When Al₂CoO₈Te (Cmmm, No. 65) is calculated with r2SCAN meta-GGA, the net magnetic moment μ is 0.1 μB/atom.
We ran TM on Au3In4 (C2/m) and found that its volume per atom is 22 A^3/atom.
We ran AM05 on HfNTi₂ (Cmc2₁, No. 36) and found that its electronic density of states near the Fermi level (within about 0.2 eV) is 0.704 states/eV per atom.
We ran rev-vdW-DF2 on MoTa (Fd3̄m, No. 227) (on the lattice of WMo) and found that its electronic density of states near the Fermi level (within about 0.2 eV) is 0.646 states/eV per atom, its G_VRH is 91.23 GPa, its Young's modulus (Voigt–Reuss–Hill average) is 247.3 GPa, its elastic stiffness constant C11 is 444.2 GPa, its elastic stiffness constant C12 is 205.5 GPa and its elastic stiffness constant C44 is 76.16 GPa.
We ran DFT (PBEsol) on As₃Pd₄Sr₂ (I4̄m2, No. 119) (at 6 GPa) and found that its electronic density of states near the Fermi level (within about 0.2 eV) is 0.479 states/eV per atom.
We ran mBJ on AgAlTe₂ (silver aluminium telluride) (I4̄2d, No. 122) (-3% biaxial strain in the (100) plane) and found that its theoretical minimum vertical band gap is 2.088 eV. As measured, unstrained AgAlTe2 (chalcopyrite, I-42d) has a band gap of 2.35 eV.
When Mn4PdAl5 (P4/mmm) is calculated with PBEsol+DMFT, the theoretical band gap is 0.0 eV.
We ran HSE06 hybrid DFT on InSSbTe₂ (Imm2, No. 44) and found that its electronic density of states near the Fermi level (within about 0.2 eV) is 0.371 states/eV per atom.
We ran PET-OMat-S+D3(BJ) (machine-learned potential) on Sn2Zr2S7Se (P3m1) and found that its elastic stiffness constant C44 is 11.74 GPa and its ν_VRH is 0.239.
We ran optB88-vdW on CuNiPtSc (Pmmm, No. 47) and found that its electronic density of states near the Fermi level (within about 0.2 eV) is 0.246 states/eV per atom and its average Fermi velocity is 3.662 10⁵ m/s.
We ran vdW-DF-cx on Fe₂InSi (P4/mmm, No. 123) (spins alternating (100) planes) and found that its net magnetic moment μ is 0.0 μB/atom.
When MoIrRu3Ni3 (P-4m2) (on the lattice of MoIrCo3Ni3) is calculated with v2-sregTM, the electronic density of states near the Fermi level (within about 0.2 eV) is 0.969 states/eV per atom.
When CsMnBr₃ (cesium manganese tribromide) (P6₃/mmc, No. 194) (+1% biaxial strain in the (0001) plane) is calculated with HSE06 hybrid DFT (remark: not the ground state), the theoretical band gap is 3.6 eV.
We ran r2SCAN meta-GGA on spinel zinc gallium oxide (Fd3̄m, No. 227) (+0.5% biaxial strain in the (001) plane) (remark: doubtful) and found that its hole effective mass (harmonic mean over directions) is 1.604 m0.
When Cs₂FeSe₂ (Ibam, No. 72) is calculated with DFT (PBEsol), the ΔE_f is -0.8 eV atom⁻¹.
When C₃CoNP₂Sr₃ (Pm, No. 6) is calculated with SevenNet-l3i5 (machine-learned potential), the ΔE_f is -0.4 eV atom⁻¹.